Computed values

## Al (space group Fm-3m), Ru migration by the vacancy mechanism, on Al's site, paired with a vacancy of Al
r²SCAN results
local magnetic moment on Ru in the most stable configuration: 0 μ_B
defect-induced volume change upon relaxation, lowest-energy state: -12.2 Å^3
nearest ruthenium-aluminum separation in the lowest-energy state: 2.73 angstrom